Computed values

When monoclinic GeSi5 (space group No. 13) is calculated with HSE06, the theoretical energy band gap is 1.08 eV.
We ran PBEsol on CdHg3Ge2Te8 (space group C2) and found that its theoretical energy band gap is 0.47 eV.
When a (101) thin film of W2Mo (~12 Å thick ({310} of the parent cubic lattice), outermost W replaced by V) is calculated with HSE06, the theoretical energy band gap is 0.00 eV.
We ran HSE06+D3 on a two-dimensional crystal of monoclinic HfSnSe4 (space group No. 11) (1L nanosheet) and found that its theoretical energy band gap is 1.35 eV.